low-density a-InGaZnO4 model with ρ = 5.53 g·cm⁻³, Ga atom (with a share of the trapped electrons; neighbours O at 1.87, 1.88 and 1.92 Å; nearest metal Ga at 2.40 Å; 4.55 Å from the defect) at an O vacancy holding one H (charge -1; as H on metal; the missing O was bonded to 1 In and 2 Ga; nearest metals Ga at 1.6 Å, In at 2.1 Å, Ga at 2.5 Å, Zn at 3.4 Å and In at 3.5 Å) / LAK ΔSCF on r2SCAN geometries (remark: not checked against measurements; a learned potential made the glass; metals trap two of the electrons, and in HSE06 such forms are almost never as stable as charge +1; includes a lasting rearrangement of the glass; without the cell's charged background, about 0.2 eV higher per unit of positive charge) / Ga 2p core-level binding energy shift relative to the Ga average in the defect-free film: -0.38 eV
gas-phase reaction Si(NMe2)3(NEt2) → Si(NMe2)2(NEt2) + NMe2 / PBE0-D3(BJ) / length of the Si-N bond to the dissociating ligand before dissociation: 1.722 Å / Σ(Wiberg-Mayer bond orders) to the leaving ligand: 0.81 / relaxed force constant of the bond that breaks: 410 N/m / net charge on the dissociating ligand in the undissociated reactant from Bader analysis: -0.79 e / vertical bond dissociation energy, electronic energy only: 415 kJ/mol